Simulation summary

HSE06 gives a neutral P vacancy in Ac2PH2Br [P-3m1] (24-atom cell, from the pure elements) (remark: doubtful: it includes the strain energy of another functional's geometry) a formation energy of 4.44 eV.